Calculated properties

The initial uptake of bis(diethylamino)silane with no inhibitor on bare Ru(0001) vs. a-SiO2 (4.1 OH/nm²) (precursor at 10 Pa) was studied in transition-state theory on optB88-vdW//r2SCAN+rVV10 (no better than guessing on published processes) (remark: r2SCAN+rVV10 missed its lab check on sticking probabilities; first steps on ideal surfaces, not a film's selectivity; one patch of a glass that a learned potential made; the reference surface relaxed to a lower form; the slab has a lower form; this approach missed its lab check on selectivity; uptake on Ru(0001) may be too high), where its orders of magnitude by which uptake on Ru(0001) is faster than on SiO2 at 150 °C equals 0.0, its orders of magnitude by which uptake on Ru(0001) is faster than on SiO2 at 250 °C equals 0.0 and its orders of magnitude by which uptake on Ru(0001) is faster than on SiO2 at 350 °C equals 0.3.